| crystal | symmetry | functional | volume per atom [A^3/atom] |
|---|---|---|---|
| ScInSe3 | No. 10 | HSE06 | 31.8 |